- BaMg2(PO4)2 in R-3, at a temperature of 300 K: r2SCAN lattice thermal conductivity κL 4.7 W m⁻¹ K⁻¹, lattice thermal conductivity without isotope scattering 4.7 W m⁻¹ K⁻¹, lattice thermal conductivity at a grain size of 100 nm 3.8 W m⁻¹ K⁻¹, thermal diffusivity due to phonons 2.0 mm²/s, ρc_v 2.28 MJ/(m³ K), heat-capacity-weighted mean anharmonic linewidth relative to frequency (%) 1.9
- MnIn2TiO6 in R3, at a temperature of 300 K: r2SCAN+U lattice thermal conductivity κL 7.4 W m⁻¹ K⁻¹, lattice thermal conductivity without isotope scattering 7.4 W m⁻¹ K⁻¹, lattice thermal conductivity at a grain size of 100 nm 4.3 W m⁻¹ K⁻¹, thermal diffusivity due to phonons 2.7 mm²/s, ρc_v 2.76 MJ/(m³ K), heat-capacity-weighted mean anharmonic linewidth relative to frequency (%) 2.3
- CaMgTe2 in R-3m, at a temperature of 300 K: r2SCAN+rVV10 lattice contribution to the thermal conductivity parallel to a 3.4 W m⁻¹ K⁻¹, lattice thermal conductivity κl in the b direction 3.4 W m⁻¹ K⁻¹, c-axis phonon thermal conductivity kph 4.2 W m⁻¹ K⁻¹
- Ca2AlGeP in P21/m, at 300 K: r2SCAN lattice contribution to the thermal conductivity parallel to a 1.7 W m⁻¹ K⁻¹, lattice thermal conductivity κl in the b direction 3.0 W m⁻¹ K⁻¹, c-axis phonon thermal conductivity kph 1.7 W m⁻¹ K⁻¹
- tritin tetraoxide (Sn3O4) in P4_2/mbc, at a temperature of 600 K: r2SCAN lattice contribution to the thermal conductivity parallel to a 2.6 W m⁻¹ K⁻¹, lattice thermal conductivity κl in the b direction 2.6 W m⁻¹ K⁻¹, c-axis phonon thermal conductivity kph 5.1 W m⁻¹ K⁻¹
- CuPtWO6 in Pc, at a temperature of 300 K: r2SCAN lattice contribution to the thermal conductivity parallel to a 8.0 W m⁻¹ K⁻¹, lattice thermal conductivity κl in the b direction 7.0 W m⁻¹ K⁻¹, c-axis phonon thermal conductivity kph 9.8 W m⁻¹ K⁻¹
- ZnBr2 in I41/acd, at 300 K: r2SCAN+rVV10 lattice contribution to the thermal conductivity parallel to a 0.46 W m⁻¹ K⁻¹, lattice thermal conductivity κl in the b direction 0.46 W m⁻¹ K⁻¹, c-axis phonon thermal conductivity kph 0.61 W m⁻¹ K⁻¹
- Ba2MgSb2 in Ibam, at a temperature of 600 K: r2SCAN+rVV10 lattice thermal conductivity κL 0.76 W m⁻¹ K⁻¹, lattice thermal conductivity without isotope scattering 0.76 W m⁻¹ K⁻¹, lattice thermal conductivity at a grain size of 100 nm 0.64 W m⁻¹ K⁻¹, thermal diffusivity due to phonons 0.69 mm²/s, ρc_v 1.10 MJ/(m³ K), heat-capacity-weighted mean anharmonic linewidth relative to frequency (%) 4.2
- SrMgB2O5 in P21/c, at 300 K: r2SCAN lattice thermal conductivity κL 2.3 W m⁻¹ K⁻¹, lattice thermal conductivity without isotope scattering 2.4 W m⁻¹ K⁻¹, lattice thermal conductivity at a grain size of 100 nm 1.9 W m⁻¹ K⁻¹, thermal diffusivity due to phonons 0.99 mm²/s, ρc_v 2.32 MJ/(m³ K), heat-capacity-weighted mean anharmonic linewidth relative to frequency (%) 2.5
- BaPtGeO6 in P312, at a temperature of 600 K: r2SCAN lattice contribution to the thermal conductivity parallel to a 2.8 W m⁻¹ K⁻¹, lattice thermal conductivity κl in the b direction 2.8 W m⁻¹ K⁻¹, c-axis phonon thermal conductivity kph 1.4 W m⁻¹ K⁻¹
- Ba4AlSbO8 in Cmmm, at a temperature of 600 K: r2SCAN lattice thermal conductivity κL 2.5 W m⁻¹ K⁻¹, lattice thermal conductivity without isotope scattering 2.5 W m⁻¹ K⁻¹, lattice thermal conductivity at a grain size of 100 nm 2.0 W m⁻¹ K⁻¹, thermal diffusivity due to phonons 0.99 mm²/s, ρc_v 2.56 MJ/(m³ K), heat-capacity-weighted mean anharmonic linewidth relative to frequency (%) 5.9
- CaMgGe in Pnma, at 300 K: r2SCAN lattice thermal conductivity κL 4.6 W m⁻¹ K⁻¹, lattice thermal conductivity without isotope scattering 4.7 W m⁻¹ K⁻¹, lattice thermal conductivity at a grain size of 100 nm 3.4 W m⁻¹ K⁻¹, thermal diffusivity due to phonons 2.7 mm²/s, ρc_v 1.68 MJ/(m³ K), heat-capacity-weighted mean anharmonic linewidth relative to frequency (%) 1.1
- Ca2LaTaN4 in Pmn2_1, at a temperature of 300 K: r2SCAN lattice thermal conductivity κL 9.3 W m⁻¹ K⁻¹, lattice thermal conductivity without isotope scattering 9.4 W m⁻¹ K⁻¹, lattice thermal conductivity at a grain size of 100 nm 5.2 W m⁻¹ K⁻¹, thermal diffusivity due to phonons 5.0 mm²/s, ρc_v 1.86 MJ/(m³ K), heat-capacity-weighted mean anharmonic linewidth relative to frequency (%) 1.4
- Rb2PtC2 in P-3m1, at a temperature of 300 K: r2SCAN lattice thermal conductivity κL 6.5 W m⁻¹ K⁻¹, lattice thermal conductivity without isotope scattering 6.6 W m⁻¹ K⁻¹, lattice thermal conductivity at a grain size of 100 nm 5.3 W m⁻¹ K⁻¹, thermal diffusivity due to phonons 5.0 mm²/s, ρc_v 1.31 MJ/(m³ K), heat-capacity-weighted mean anharmonic linewidth relative to frequency (%) 2.4
- pyrochlore samarium stannate, at a temperature of 300 K: r2SCAN lattice thermal conductivity κL 5.0 W m⁻¹ K⁻¹, lattice thermal conductivity without isotope scattering 5.1 W m⁻¹ K⁻¹, lattice thermal conductivity at a grain size of 100 nm 2.8 W m⁻¹ K⁻¹, thermal diffusivity due to phonons 2.1 mm²/s, ρc_v 2.45 MJ/(m³ K), heat-capacity-weighted mean anharmonic linewidth relative to frequency (%) 3.0
- Cu2As2Se5 in C2/m, at a temperature of 300 K: r2SCAN+rVV10 (remark: metallic, and in good metals electrons carry most of the heat; the lattice part leaves out scattering by electrons, so may be too high) lattice thermal conductivity κl in the b direction 1.8 W m⁻¹ K⁻¹